KRbAu2O4 (Amm2) (biaxially strained by -3% in the (001) plane) was studied in PBE+D3 (remark: doubtful: it relaxed to a cell whose proportions differ from the given one's by over 8%), where its calculated band gap equals 1.23 eV. Within HSE06@PBE, GaAlAsSb (R3m) (biaxially strained by -2% in the (10-10) plane) is found to have a calculated band gap of 0.96 eV. Within HSE06@PBE, SrGeS3 (R3m) is found to have a calculated band gap of 0.54 eV. Within MS2, GeBi2Sb2Te7 (P-3m1) (-1.2% biaxial strain in the (0001) plane) is found to have a calculated band gap of 0.31 eV. ScSbSe2Te (R3m) was studied in LDA, where its calculated band gap equals 0.94 eV. Within B3LYP, cubic diamond (carbon) is found to have a calculated band gap of 5.95 eV. When it is measured, the band gap is 5.48 eV (diamond, 298 K). Within revPBE, indium mononitride (P-6m2) (initially WC-type) is found to have a calculated band gap of 0.00 eV. Measurements on InN (wurtzite, P63mc) find a band gap of 0.7 eV (298 K, approximate). SnSiSe4 (C2) (-4.5% biaxial strain in the (010) plane, other dimensions held) was studied in HSE06@PBE, where its calculated band gap equals 1.61 eV.